Calculations on a slab model of the orthorhombic Pca21 ZrO₂ (110) surface (free-standing, 8 cation layers) (polar axis c, with 3 × (O added as a peroxide) on each face per 37 Å² cell) with r²SCAN on r²SCAN+rVV10 geometries (remark: not checked against measurements) yield a surface energy γ (mean of both faces, relative to the crystal and free O2 at 0 K) of 2.2 J/m^2, an energy above the monoclinic bulk (space group P21/c), with O₂ referenced to the free molecule at 0 K of 697.6 meV per cation, a bulk energy difference ΔE, parent phase minus monoclinic (P21/c) phase of 50.0 meV per cation, a ΔE per O added as peroxide (from bare film + O₂, ΔE < 0 favourable) of 0.448 eV and an absolute electrostatic potential energy difference between the vacuum regions on either side of the slab of 0.00 eV.
Calculations on a free-standing Hf₀.₅Zr₀.₅O₂ slab (parent phase: monoclinic P21/c, orientation: (001), cation layers: 6) (Hf and Zr in alternate planes, at -1.5% biaxial strain, bare) with LDA on r²SCAN+rVV10 geometries (remark: not checked against measurements) yield a surface energy γ (mean of both faces, relative to the equally strained crystal) of 1.9 J/m^2, a relative energy (unstrained monoclinic P21/c bulk taken as zero) of 501.5 meV per cation, a total energy of the uncleaved crystal at matching strain relative to that of undeformed monoclinic bulk (space group P21/c) of 0.2 meV per cation and an absolute electrostatic potential energy difference between the vacuum regions on either side of the slab of 0.10 eV.